In3AlGa2S3Se3, sheet by PBEsol (remark: doubtful: the cell and its end members may not have kept one structure) => alloy formation energy referenced to the corresponding InGaSSe and InAlSSe sheets -1.606 meV per atom